First-principles data

GGG (gadolinium gallium garnet) was studied in BEEF-vdW, where its largest atom-resolved magnetic moment equals 6.85 μB, its spontaneous magnetization equals 0.00 T and its energy change from FM to the most stable non-FM ordering equals -1 meV per magnetic atom.